Computed values

compound & space group & functional & remark & energy of mixing from Ba2Ag2AsP and Ba2Au2AsP in the P-6m2 structure [meV/atom] \\
\hline
Ba4AgAu3As2P2 & Imm2 & DFT (PBEsol) & doubtful: it relaxed to a cell whose proportions differ from the given one's by over 8% & 2.046 \\